First-principles data

## Ca2HfMnC2N2 (P63/mmc)
r2SCAN results
heat of formation: -0.95 eV/atom

## Li₂Ba₂Mn₆P₄OSe₂ (I4/mmm, no. 139)
r2SCAN results
largest altermagnetic splitting between spin-up and spin-down bands: 0.65 eV
avg. altermagnetic splitting ΔE_avg: 0.129 eV
energy of the lowest non-altermagnetic order relative to the lowest altermagnetic order: 0.1 meV per magnetic atom

## Ba2Al2Te5 (C2/c)
r2SCAN results
heat of formation: -1.26 eV/atom

## Co₂Si₃O₈ (I2₁2₁2₁, no. 24)
r2SCAN results
shear modulus G: 35 GPa
Young's modulus (Y): 88 GPa